DFT results

aminated (001)-oriented monoclinic HfO2 with surface densities of 3.8 nm⁻² for bridging NH2 and 3.8 nm⁻² for bridging OH, C atom (bonded to H, N and C; one of 2 alike) of intact adsorbed pyridine, surface concentration Γ = 0.95 nm⁻² | r2SCAN ΔSCF on r2SCAN+rVV10 geometries (remark: not checked against measurements; the surface is metastable, as it has a lower form) | initial-state part of the C 1s shift (relative to C bonded to H, N and C in gaseous pyridine): 0.58 eV
bare α-Al2O3(0001), C atom (bonded to O and S, and to O of the surface) of intact adsorbed COS, coverage 0.73 per nm² | r2SCAN ΔSCF on r2SCAN+rVV10 geometries (remark: not checked against measurements) | ΔEIS(C 1s) relative to C bonded to O and S in gaseous COS: 0.98 eV
pristine TiN (100) facet, C atom (bonded to 3 H and N) of intact adsorbed HNEtMe, surface concentration Γ = 0.86 nm⁻² | r2SCAN ΔSCF on r2SCAN+rVV10 geometries (remark: not checked against measurements) | initial-state part of the C 1s shift (relative to C bonded to 3 H and N in gaseous HNEtMe, after adding the adsorbate-free surface's work function): 0.81 eV
bare cubic TaN(100), distorted, C atom (in C3H10NSi; bonded to 3 H and Si; one of 2 alike) of reacted SiMe3(NHSiMe3) (split into C3H10NSi (on Ta) and C3H9Si (on Ta)), coverage 0.65 per nm² | r2SCAN ΔSCF on r2SCAN+rVV10 geometries (remark: not checked against measurements; the thin slab distorts; the surface is metastable, as it has a lower form; the slab is probably too thin, so it may be 0.4 eV off; other products may be lower) | initial-state part of the C 1s shift (relative to C bonded to 3 H and Si in gaseous SiMe3(NHSiMe3), after adding the adsorbate-free surface's work function): 0.18 eV
uncovered (100) face of copper, C atom (bonded to 3 H and N; one of 4 alike) of intact adsorbed SiMe2(NMe2)2, surface concentration Γ = 0.99 nm⁻² | r2SCAN ΔSCF on r2SCAN+rVV10 geometries (remark: not checked against measurements) | initial-state part of the C 1s shift (relative to C bonded to 3 H and N in gaseous SiMe2(NMe2)2, after adding the adsorbate-free surface's work function): 1.83 eV
bare Mo(110), C atom (bonded to 3 H and N; one of 8 alike) of intact adsorbed Ti(NMe2)4, coverage 0.89 per nm² | r2SCAN ΔSCF on r2SCAN+rVV10 geometries (remark: not checked against measurements) | initial-state part of the C 1s shift (relative to C bonded to 3 H and N in gaseous Ti(NMe2)4, a mean over 8 such atoms, after adding the adsorbate-free surface's work function): 1.69 eV
Pt(111)-(2×2) with 0.25 ML of O in fcc sites, C atom (in C9H15Pt; bonded to 3 H and Pt; 4.4 Å above the adsorbate-free surface's top heavy atom; one of 2 alike) of the adsorbed product of the step Pt(MeCp)Me3 → C9H15Pt* + H* (Pt(MeCp)Me3 dissociates at a C-H bond of the ring's methyl), surface concentration Γ = 0.94 nm⁻² | r2SCAN ΔSCF on r2SCAN+rVV10 geometries (remark: not checked against measurements; the program warned about the relaxation's electronic state; the product may have lower forms) | initial-state part of the C 1s shift (relative to C bonded to 3 H and Pt in gaseous Pt(MeCp)Me3, after adding the adsorbate-free surface's work function): 1.93 eV
Ru(0001) with one fcc-bound H atom per top-layer Ru atom, C atom (in C8H22N2Si; bonded to 3 C and N; C-C 1.52 to 1.53 Å, C-N 1.54 Å) of reacted SiH2(NHtBu)2 (turned into C8H23N2Si (with H from the slab, on Ru)), surface concentration Γ = 0.63 nm⁻² | r2SCAN ΔSCF on r2SCAN+rVV10 geometries (remark: not checked against measurements; other products may be lower) | initial-state part of the C 1s shift (relative to C bonded to N and 3 C in gaseous SiH2(NHtBu)2, after adding the adsorbate-free surface's work function): 2.43 eV
monoclinic ZrO2 (P21/c), C on O's site next to interstitial H, charge +3, on the O site with 3 Zr at 2.05 to 2.16 Å, atom: C with 1 H at 1.09 Å, 2 O at 1.44 to 1.46 Å and 3 Zr at 2.24 to 2.77 Å, part of the defect | r2SCAN ΔSCF (remark: such values missed their lab check) | initial-state contribution to the C 1s core-level shift relative to interstitial C in charge state +4: -4.60 eV
bare W(110), C atom (bonded to 3 H and C; one of 4 alike) of intact adsorbed SiH3(NiPr2), coverage 0.88 per nm² | r2SCAN ΔSCF on r2SCAN+rVV10 geometries (remark: not checked against measurements; partly dissociated, with a bond stretched by over 18%; at best metastable, as a reacted form is lower) | initial-state component of the C 1s binding-energy shift with respect to C bonded to 3 H and another C in the free SiH3(NiPr2) molecule (vacuum-referenced by adding the adsorbate-free surface's work function): 0.78 eV